At the PW91 level, C15 ZrW2 (+2.4% strain applied along the [111] axis) shows a density of electronic states g(E) within roughly 0.2 eV on either side of the Fermi level of 0.467 states/eV per atom, an energy relative to the unstrained structure of 8.021 meV per atom and a stress along the uniaxial loading direction (positive for tension) of 5.817 GPa.
According to WC, SnBiSbSe4 (R3m) (+1% strain applied along the [0001] axis) has a density of electronic states g(E) within roughly 0.2 eV on either side of the Fermi level of 0.377 states/eV per atom.
At the rSCAN level, Cr2AlAs (P2_1) (biaxially strained by +1.5% in the (100) plane) shows a density of electronic states g(E) within roughly 0.2 eV on either side of the Fermi level of 0.737 states/eV per atom, a near-EF spin polarization of 4.40 % and a maximum local spin moment of 2.032 Bohr magnetons.
At the r2SCAN level, TaMoSe2Te2 (P3m1) shows a density of electronic states g(E) within roughly 0.2 eV on either side of the Fermi level of 0.476 states/eV per atom.